DFT results

Task: estimate the r2SCAN result for Sc6Pd7Al16 (space group Fm-3m).
Answer: density 5.03 g/cm³, energy above competing phases 6 meV/atom, cohesive energy 4.57 eV/atom and states at Fermi level 0.49 per eV per atom

Q: What does r2SCAN give for ScSe3 (space group Cmcm)?
A: The density is 5.40 g/cm³, the energy above competing phases is 116 meV/atom, the cohesive energy is 4.02 eV/atom and the states at Fermi level is 0.16 per eV per atom.

Q: What does r2SCAN give for stannite-type CuZn2GaS4?
A: The density is 4.27 g/cm³, the energy above competing phases is 3 meV/atom and the cohesive energy is 3.53 eV/atom.

Task: estimate the r2SCAN result for Y2Fe2C3 (space group C2/m).
Answer: density 5.86 g/cm³, energy above competing phases 103 meV/atom, cohesive energy 6.00 eV/atom and states at Fermi level 0.40 per eV per atom

Q: What does r2SCAN give for Hf2Sn (space group Pnma)?
A: The density is 12.25 g/cm³, the energy above competing phases is 28 meV/atom, the cohesive energy is 5.69 eV/atom and the states at Fermi level is 0.65 per eV per atom.

Task: estimate the r2SCAN result for Y2FeC2 (space group C2/m).
Answer: density 5.34 g/cm³, energy above competing phases 28 meV/atom, cohesive energy 5.97 eV/atom and states at Fermi level 0.46 per eV per atom

Q: What does r2SCAN give for CaZn2Al4 (space group Cmmm)?
A: The density is 3.62 g/cm³, the energy above competing phases is 44 meV/atom, the cohesive energy is 2.97 eV/atom and the states at Fermi level is 0.29 per eV per atom.

Task: estimate the r2SCAN result for Mg3WO6 (space group P21/c).
Answer: density 5.74 g/cm³, energy above competing phases 62 meV/atom and cohesive energy 5.73 eV/atom

Task: estimate the r2SCAN result for TiNi4P2 (space group P42/mnm).
Answer: density 7.09 g/cm³, energy above competing phases 15 meV/atom, cohesive energy 5.02 eV/atom and states at Fermi level 0.73 per eV per atom

Q: What does r²SCAN+rVV10 give for BaZrN2 (space group P4/nmm)?
A: The density is 5.89 g/cm³, the energy above competing phases is -135 meV/atom and the cohesive energy is 6.05 eV/atom.

Q: What does r2SCAN give for Fe5Ni (space group Cmmm)?
A: The density is 8.05 g/cm³, the energy above competing phases is 8 meV/atom, the cohesive energy is 4.71 eV/atom and the states at Fermi level is 0.52 per eV per atom.

Q: What does r2SCAN give for calcite-type gallium orthoborate (space group R-3c)?
A: The density is 4.98 g/cm³, the energy above competing phases is -28 meV/atom and the cohesive energy is 5.85 eV/atom.

Q: What does r2SCAN give for V6C5 (space group P3112)?
A: The density is 5.69 g/cm³, the energy above competing phases is -25 meV/atom, the cohesive energy is 6.67 eV/atom and the states at Fermi level is 0.51 per eV per atom.

Task: estimate the r2SCAN result for Be4OS3 (space group Pmn21).
Answer: density 2.51 g/cm³, energy above competing phases 134 meV/atom and cohesive energy 4.88 eV/atom

Task: estimate the r²SCAN+D4 result for Bi4Se3S3 (space group Pmc21).
Answer: density 7.24 g/cm³ and energy above competing phases 12 meV/atom

Task: estimate the r2SCAN result for Sc2WO6 (space group P321).
Answer: density 5.84 g/cm³, energy above competing phases -9 meV/atom and cohesive energy 6.88 eV/atom

Q: What does r2SCAN give for Ho5Ni2Sb (space group I4/mcm)?
A: The density is 9.36 g/cm³, the energy above competing phases is 9 meV/atom and the states at Fermi level is 0.76 per eV per atom.

Task: estimate the r2SCAN result for Hf3AlC (space group Cmcm).
Answer: density 11.03 g/cm³, energy above competing phases -10 meV/atom, cohesive energy 6.74 eV/atom and states at Fermi level 0.48 per eV per atom

Experimentally, Hg3SiS2F6 (α, orthorhombic) has a density of 6.607 g/cm³ (calculated from lattice parameters, X-ray).
Q: What does r²SCAN+rVV10 give for Hg3SiS2F6 (space group P-3m1)?
A: The density is 6.59 g/cm³, the energy above competing phases is 53 meV/atom and the cohesive energy is 3.53 eV/atom.

Q: What does r2SCAN give for Zn5Se4S (space group R3m)?
A: The density is 5.07 g/cm³, the energy above competing phases is 8 meV/atom and the cohesive energy is 2.91 eV/atom.

Measurements on Nb2GaC (P63/mmc) find a density of 7.73 g/cm³ (theoretical density from lattice parameters).
Task: estimate the r2SCAN result for Nb2GaC MAX phase (space group P63/mmc).
Answer: density 7.69 g/cm³, energy above competing phases -16 meV/atom, cohesive energy 6.43 eV/atom and states at Fermi level 0.43 per eV per atom

Task: estimate the r2SCAN result for Co6AlSi (space group P4/mmm).
Answer: density 7.74 g/cm³, energy above competing phases 17 meV/atom, cohesive energy 4.80 eV/atom and states at Fermi level 0.40 per eV per atom

Task: estimate the r2SCAN result for Ra2CaO3 (space group P-3m1).
Answer: density 7.48 g/cm³, energy above competing phases 132 meV/atom and cohesive energy 4.88 eV/atom

Q: What does r²SCAN+rVV10 give for Ge3AsP2 (space group C2/m)?
A: The density is 4.43 g/cm³, the energy above competing phases is 0 meV/atom and the cohesive energy is 3.76 eV/atom.